Calculated properties

| compound | symmetry | case | functional | remark | total spin population on the Mg atoms [electrons] | total spin population on the N atoms [electrons] | total spin population on the Na atoms [electrons] | total spin population on the O atoms [electrons] |
|---|---|---|---|---|---|---|---|---|
| cubic MgO | Fm$\bar{3}$m | substitutional N on the O site neighboring substitutional Na on the Mg site (NO–NaMg), charge +1, spin 1/2, about Cs symmetry | DD-PBE0 on HSE06 geometries | this charge is never the stable one | 0.04 | 0.76 | 0.00 | 0.20 |